Computed values

the CHCHO* + O* → CHCO* + OH* step on the (100) surface of Ir was studied in harmonic transition-state theory on rev-vdW-DF2 (remark: this method missed its lab check on barriers; a much lower path may exist), where its log10 of the forward rate constant in s⁻¹ (200 °C, per site at unit coverages) equals 0.0, its log10 of the forward rate constant in s⁻¹ (300 °C, per site at unit coverages) equals 2.5, its log10 of the forward rate constant in s⁻¹ (400 °C, per site at unit coverages) equals 4.2 and its log10 of the backward rate constant in s⁻¹ (300 °C, per site at unit coverages) equals -0.6.

the reaction Rh(cyclo[CCH2CH2CHCHCH2CH2CH])* → Rh* + cyclo[CCH2CH2CHCHCH2CH2CH]* on Rh(211) precovered with 15.0 O per nm² (1.07 nm² cell) was studied in harmonic transition-state theory on optB88-vdW//rev-vdW-DF2 (remark: the same calculation in rev-vdW-DF2 missed its lab check on clean surfaces' barriers; the surface itself rearranges; the search may have missed a lower arrangement of the layer; a lower path may have been missed; only an estimate, as no saddle converged), where its log10 of the forward rate constant in s⁻¹ (200 °C) equals -0.3, its log10 of the forward rate constant in s⁻¹ (300 °C) equals 2.1 and its log10 of the forward rate constant in s⁻¹ (400 °C) equals 3.8.

Within harmonic transition-state theory on RPBE//rev-vdW-DF2, the reaction Mo(C$_{6}$H$_{6}$)$_{2}$* → Mo(cyclo[CCHCHCHCHCH])(C$_{6}$H$_{6}$)* + H* on CO-precovered Mo(110), CO density 9.1 nm⁻² (surface cell area 1.75 nm²) (remark: the program warned about an electronic state; the barrier may be too low, as DFT didn't follow the whole path; DFT didn't follow the whole path; may be too fast, as any rise to the separated fragments isn't counted; the reactant is unbound in this method, so this means little) is found to have a log10 of the forward rate constant in s⁻¹ (200 °C) of 5.0, a log10 of the forward rate constant in s⁻¹ (300 °C) of 6.4 and a log10 of the forward rate constant in s⁻¹ (400 °C) of 7.4.